{"formula": "hexagonal GaN", "case": "Pt dopant on a Ga site (Pt_Ga), charge +2, spin 1/2, about Cs symmetry, nucleus: Pt with 4 N at 1.96 to 1.98 Å, part of the defect and with the most spin", "xc": "HSE", "remark": "transition-metal guests' couplings missed their lab check; much of the isotropic part may be the PAW potential's error; the orbital term is left out, and may be large", "isotropic hfcc for ¹⁹⁵Pt [MHz]": -997}
{"formula": "rutile TiO2", "sg": "P42/mnm", "case": "Pt on Ti's site, charge -1, spin 1/2, about D2h symmetry, nucleus: Pt with 6 O at 2.02 to 2.08 Å, part of the defect and with the most spin", "xc": "HSE", "remark": "transition-metal guests' couplings missed their lab check; much of the isotropic part may be the PAW potential's error; the orbital term is left out, and may be large", "isotropic hfcc for ¹⁹⁵Pt [MHz]": -403}
{"formula": "diamond cubic Si", "case": "Pt on a lattice site next to Sb on a lattice site (Pt_Si–Sb_Si), charge 0, spin 1/2, about Cs symmetry, nucleus: Pt with 3 Si at 2.30 to 2.33 Å and 1 Sb at 2.55 Å, part of the defect and with the most spin", "xc": "HSE", "remark": "transition-metal guests' couplings missed their lab check; much of the isotropic part may be the PAW potential's error; the orbital term is left out, and may be large", "isotropic hfcc for ¹⁹⁵Pt [MHz]": -313}